Calculated properties

orthorhombic Cu2GeTe3 (010)/cubic MgO (100) by r2SCAN+rVV10 (remark: this method failed a lab check: work of separation) → work per unit area to separate the interface into two free surfaces 0.314 J m⁻²
hexagonal La (0001)/cubic ScF3 (110) by r2SCAN+rVV10 (remark: this method failed a lab check: work of separation) → work per unit area to separate the interface into two free surfaces 1.09 J m⁻²
P21/m MoTe2(001) on Fm-3m Co2FeSi(110) by r2SCAN+rVV10 → work per unit area to separate the interface into two free surfaces 1.07 J m⁻², minimum interfacial distance 2.51 Å, CPD -0.341 eV
cubic NiAl (110)/rhombohedral GeTe (11-20) by r2SCAN+rVV10 (remark: this method failed a lab check: work of separation) → work per unit area to separate the interface into two free surfaces 1.24 J m⁻²
tetragonal MnO2 (110)/tetragonal ZnCN2 (110) by r2SCAN+rVV10 → work per unit area to separate the interface into two free surfaces 1.33 J m⁻², minimum interfacial distance 1.92 Å, interface dipole 0.629 eV
cubic ScPt3 (100)/cubic AlSb (100) by r2SCAN+rVV10 (remark: this method failed a lab check: work of separation) → work per unit area to separate the interface into two free surfaces 3.35 J m⁻²
cubic TaIr3 (110)/rhombohedral Sb (0001) by r2SCAN+rVV10 → work per unit area to separate the interface into two free surfaces 3.25 J m⁻², minimum interfacial distance 2.68 Å, CPD 0.409 eV
Pm-3m NiAl(110) on I4/mmm TiGa3(001) by r2SCAN+rVV10 → work per unit area to separate the interface into two free surfaces 2.93 J m⁻², minimum interfacial distance 2.41 Å, CPD 0.524 eV
cubic Cu (111)/orthorhombic La3TaO7 (001), coincidence cell 2 by r2SCAN+rVV10 (remark: this method failed a lab check: work of separation) → work per unit area to separate the interface into two free surfaces 0.872 J m⁻²
cubic Ti2C (100)/cubic Rh (100) by r2SCAN+rVV10 → work per unit area to separate the interface into two free surfaces 4.86 J m⁻², minimum interfacial distance 2.03 Å, CPD -1.23 eV
cubic NbC (100)/orthorhombic NiB (010), coincidence cell 2 by r2SCAN+rVV10 → work per unit area to separate the interface into two free surfaces 1.83 J m⁻², minimum interfacial distance 1.99 Å, CPD -1.54 eV
cubic CoSi (110)/tetragonal InGaSb2 (100) [zincblende (110)] by r2SCAN+rVV10 (remark: this method failed a lab check: work of separation) → work per unit area to separate the interface into two free surfaces 1.51 J m⁻²